Calculated properties

rutile SnO<sub>2</sub>, Cd substituting for Sn (Cd<sub>Sn</sub>), total magnetic moment 1 μB for q = -1 and 0 μB for q = -2; DD-r²SCAN; ΔQ in the one-dimensional configuration coordinate diagram (-1/-2): 1.37 amu^½ Å; maximum atomic displacement between charge states -1 and -2: 0.09 angstrom
interstitial O at the metastable form of the coincidence interface of tetragonal MoSi2(110) with O-terminated α-quartz SiO2(0001), one solute per 1.59 nm² of interface, lattice-matched at 9:7 surface cells with a 19° twist, mismatch strain of 4.4% and 4% taken up by SiO<sub>2</sub>; PBEsol (remark: the same calculation in r2SCAN missed its lab check; an idealized interface, with no sites tried inside the SiO2; the partner has distorted; the clean interface may be only metastable; on the faces it's nearly two separate defects; the conductor would break within itself first; the fracture surfaces are metastable; the bare oxygen-rich face may have a lower form); Rice-Wang embrittlement energy per solute atom, signed negative for embrittlers and positive for cohesion enhancers, solute ending up on the MoSi<sub>2</sub> fracture surface: 0.35 eV
H<sub>2</sub>(ads) → 2 H(ads) on the Ru(0001) surface with a preadsorbed hfac coverage of 1.9 nm⁻², 1.59 nm² cell, hfac: hexafluoroacetylacetonate; rev-vdW-DF2 (remark: not checked against measurements); ΔE of reaction with adsorbates at infinite separation: -0.82 eV
gaseous TiF4(thf), name: tetrafluoro(tetrahydrofuran)titanium; binary-encounter-Bethe (BEB) theory on G0W0 levels//ωB97X-D3(BJ) (remark: not checked against measurements); peak electron-impact total ionization cross section (TICS): 19.5 Å²; position of the maximum in the electron ionisation cross-section: 96 eV
amorphous InGaZnO_x (In/Ga/Zn molar ratio 4/1/1), Ga atom (neighbours O at 1.86, 1.88 and 1.94 Å; H at 1.55 Å; nearest metal In at 3.01 Å; 1.55 Å from the defect) at an O vacancy holding one H (charge -1; as H on metal; the missing O was bonded to 1 In and 2 Ga; nearest metals Ga at 1.6 Å, In at 1.7 Å, Ga at 2.1 Å, In at 3.5 Å and In at 3.6 Å); HSE06 ΔSCF on r²SCAN geometries (remark: not checked against measurements; a learned potential made the glass; it may ionize in a larger cell; metals trap two of the electrons, and in HSE06 such forms are almost never as stable as charge +1; without the cell's charged background, about 0.2 eV higher per unit of positive charge); Ga 2p core-level binding energy shift relative to the Ga average in the defect-free film: -0.10 eV
hexagonal AlN in P6<sub>3</sub>mc, hexagonal, Y_Al at a perfect a-type screw dislocation in the basal plane, Burgers vector 1/3⟨11-20⟩, line along ⟨11-20⟩, core structure: shuffle set, in the middle of a six-membered ring, one defect per 12.4 Å of line; HSE06 on r²SCAN geometries (remark: not checked against measurements); thermodynamically stable defect charge state at the core, midgap Fermi level: 0.00 e; most stable charge state in the bulk with the Fermi level at mid-gap: 0.00 e
dissociation of adsorbed MoOBr<sub>2</sub> into adsorbed MoOBr and Br on Mo/Si-terminated tetragonal MoSi<sub>2</sub>(110); harmonic transition-state theory on r²SCAN+rVV10//rev-vdW-DF2 (remark: the same calculation in rev-vdW-DF2 missed its lab check on barriers); 200 °C forward rate constant, log10(k/s⁻¹): 4.7; 300 °C forward rate constant, log10(k/s⁻¹): 6.2; 400 °C forward rate constant, log10(k/s⁻¹): 7.2; log10 of the backward rate constant in site⁻¹ s⁻¹ at 300 °C and unit coverages: 7.0
amorphous InGaZnO_x (In/Ga/Zn molar ratio 3/2/1), Ga atom (bonded to 4 O; to 5 O without the defect; 2.15 Å from the defect) at an O vacancy (charge 0; the missing O was bonded to 1 In and 2 Ga; nearest metals Ga at 1.5 Å, In at 1.9 Å, Ga at 2.2 Å, Ga at 3.4 Å and Ga at 3.5 Å); HSE06 on r²SCAN geometries (remark: such values missed their lab check; a learned potential made the glass); C_Q(⁷¹Ga): -11.4 MHz
MgO, N-Ti pair (N<sub>O</sub>–Ti<sub>Mg</sub>), charge 0, spin 1/2, about C4v symmetry, nucleus: Mg with 5 O at 2.09 to 2.14 Å and 1 N at 2.12 Å, 2.91 Å from the atom with the most spin, mean of 4 alike; HSE06 (remark: the isotropic part lacks core polarization); ²⁵Mg A-tensor eigenvalue closest to zero: 0.01 MHz; ²⁵Mg principal hyperfine coupling constant of intermediate magnitude: 0.52 MHz; largest-magnitude ²⁵Mg A-tensor eigenvalue: 0.59 MHz
quartz-type GeO<sub>2</sub>, F-Si pair (F<sub>O</sub>–Si<sub>Ge</sub>), charge 0, spin 1/2, about C1 symmetry, nucleus: O with 2 Ge at 1.74 to 1.78 Å, 1.78 Å from the atom with the most spin; DD-PBE0 on HSE06 geometries (remark: this charge is never the stable one); ¹⁷O isotropic hyperfine coupling constant: -62.8 MHz; A<sub>dip</sub>(¹⁷O) (A∥ = A<sub>iso</sub> + 2A_dip): -21.4 MHz; ¹⁷O quadrupole coupling constant: -6.89 MHz; Voronoi spin population of the atom: 0.122 electrons
HfZrO<sub>4</sub> in Pc, monoclinic, vacancy-vacancy pair (V<sub>O</sub>–V<sub>O</sub>), Hf2Zr1-coordinated O site (⟨d⟩ 2.11 Å) and Hf2Zr2-coordinated O site (⟨d⟩ 2.19 Å), net magnetization 0 μB at charge -2, 1 μB at charge -3; HSE06 (remark: one charge is never the lowest (negative U); the carrier changes its orbital on the way; such barriers missed their lab check, and real ones can be far lower); classical barrier to electron trapping by the defect in charge state -2, from configuration-coordinate curves: 0.09 eV; Marcus barrier for electron capture in charge state -2: 0.08 eV
bromellite (BeO), O vacancy (V<sub>O</sub>), total magnetic moment 0 μB for q = 0 and 1 μB for q = -1; HISS (remark: one charge is never the lowest (negative U); such values missed their lab check); E(q = 0, R<sub>eq</sub> of q = -1) − E(q = 0, R<sub>eq</sub> of q = 0): 1.75 eV; S<sub>HR</sub> in charge state 0, from the geometry of charge state -1: 20; 1D effective phonon energy ħΩ, charge 0, 0/-1 CCD: 80 meV; E(q = -1, R<sub>eq</sub> of q = 0) − E(q = -1, R<sub>eq</sub> of q = -1): 1.53 eV; S<sub>HR</sub> in charge state -1, from the geometry of charge state 0: 18; 1D effective phonon energy ħΩ, charge -1, 0/-1 CCD: 77 meV
C-for-O substitution in the TiN(001)/a-Al<sub>2</sub>O<sub>3</sub>/TiN(001) stack (excess O: 5.2 nm⁻²), in a-Al<sub>2</sub>O<sub>3</sub>, 8.7 Å from the outermost atomic plane of the electrode at interface 1, coordinated by 3 Al, 8.6×10¹³ cm⁻²; r2SCAN (remark: one site in one model; includes another atom's leaving its site; includes a wider rearrangement of the stack; a lone defect's would differ; not checked against measurements); formation energy for an electron chemical potential equal to the electrode Fermi level, using graphite and gas-phase O<sub>2</sub> molecules as references: 8.55 eV
aminated monoclinic HfO2(001), with 3.8 bridging NH2 and 3.8 bridging OH per nm², C atom (in C4F5; bonded to 2 F and C; C-F 1.32 to 1.33 Å, C-C 1.34 Å) of reacted hexafluorobutadiene (split into C4F5 (on O) and F (on Hf)), coverage 0.95 per nm²; PBEsol ΔSCF on r²SCAN+rVV10 geometries (remark: its lab check passed, but had no case like this; the surface is metastable, as it has a lower form; other products may be lower); C 1s core-level binding energy (CLBE, from the surface's pre-adsorption vacuum level, aligned to one measured peak): 293.12 eV
bare θ-TaN(0001), ending in Ta, C atom (in C4H12NSi; bonded to 3 H and Si, and to Ta of the surface) of reacted SiMe3(NMe2) (split into C4H12NSi (on Ta), CH2 (on Ta) and H (on Ta)), surface coverage 1.12 nm⁻²; PBEsol ΔSCF on r²SCAN+rVV10 geometries (remark: its lab check passed, but had no case like this; the surface is metastable, as it has a lower form; other products may be lower); C 1s binding energy (referenced to the Fermi level, calibrated to one measured line): 283.95 eV
the 180° domain wall on (10-10) in wurtzite AgI, the zigzag inversion boundary IDB*; PBEsol (remark: not checked against measurements; the functionals may have ended in unlike forms of the wall); areal energy density of the domain wall: 3.3 mJ/m²
adsorbed Mo(CH<sub>2</sub>CHCHCH<sub>2</sub>)<sub>3</sub> on Mo(110) with preadsorbed O at 9.1 atoms/nm², simulation cell of 1.75 nm² in the surface plane; rev-vdW-DF2 (remark: this method missed its lab check on clean surfaces; an adsorbed state may be short-lived); adsorption energy relative to that on the clean surface (positive = destabilized): 4.04 eV
Si impurity in the Σ5 (001) twist GB of fcc Al, most energetically favourable site, 1 impurity atom per 0.80 nm²; r2SCAN; nearest Al neighbor distance of the Si solute: 2.56 angstrom; volume of the Voronoi polyhedron around the Si solute: 16.2 Å3
interstitial H near the interface of orthorhombic Hf0.5Zr0.5O2(100) on amorphous Al2O3, 6.5 Å into the orthorhombic Hf0.5Zr0.5O2 from interface 1, bonded to 1 O at charge +1, bonded to 1 Hf + 1 Zr at charge -1; HSE06 (remark: one site in one model; its depth differs with its charge); net spin magnetic moment in charge state +1: 0.00 Bohr magnetons; d<sub>min</sub> of the H atom (bond to O, q = +1): 0.965 angstrom; IAO-based partial atomic charge on H at total charge +1: 0.36 e
free-standing rutile (P42/mnm) TiO<sub>2</sub>(110) slab with 6 cation layers, 2×1 cell, bare, 2 Nd and 1 V_O per 38 Å² cell with Nd substituted for Ti, dopants in the outermost cation layer; r²SCAN+rVV10 (remark: not checked against measurements); average effective coordination number (ECN) of neodymium atoms: 6.3; mean distance from Nd to its bonded neighbours: 2.401 angstrom; mean Bader charge q<sub>B</sub> of neodymium: 2.18 e; shortest Nd–Nd distance: 3.69 angstrom; shortest Nd–vacancy distance d(Nd–V_O): 0.70 angstrom; mean per-bond change in bond vector at large distances from the dopants: 0.02 angstrom
gaseous SeMe(OtBu), name: (tert-butoxo)(methyl)selenium; ωB97X-D3(BJ); energy of zero-point vibrations: 4.472 eV
α-cristobalite SiO2(101) with 4.9 single silanols per nm², band of the bend of OH bonded to Sn (mixed with the bend of OH bonded to Si; one mode per cell) at the reacting site after the step Sn-O-H* + HfCl4 → Sn-O-HfCl3* + HCl (earlier: SnCl4 binds at O-H and loses Cl as HCl, then H2O replaces the grafted group's Cl with OH, releasing HCl (three times)), 1.6 nm² cell; PBEsol (remark: not checked against measurements; the product may have lower forms); per-cell infrared absorption intensity for light polarized normal to the surface: 0.0 km/mol
gas-phase ligand exchange between SiF<sub>3</sub>CH<sub>3</sub> and Al(CH<sub>3</sub>)<sub>3</sub> to form SiF<sub>2</sub>(CH<sub>3</sub>)<sub>2</sub> and Al(CH<sub>3</sub>)<sub>2</sub>F; ωB97M-V//ωB97X-D3(BJ); Eckart tunneling correction factor for the highest transition state at 100 °C: 1; Eckart tunneling correction factor for the highest transition state at 200 °C: 1; Eckart tunneling correction factor for the highest transition state at 300 °C: 1; Eckart tunneling correction factor for the highest transition state at 400 °C: 1
shorted parallel-plate capacitor made of (0001)-oriented WZ Al<sub>0.67</sub>Sc<sub>0.33</sub>N and (111)-oriented, titanium-terminated TiN electrodes, 8 cation layers, zigzag-chain ordered alloy, rock-salt TiN lattice-matched to the film, abrupt monodomain, interfacial electrode metal plane at the top interface substituted by Ta, polarization directed toward the top interface; PBEsol on r²SCAN+rVV10 geometries (remark: not checked against measurements; the electrode is strained by up to 5.6%); E<sub>z</sub> in the film (+z along the out-of-plane polarization): 4.7 MV/cm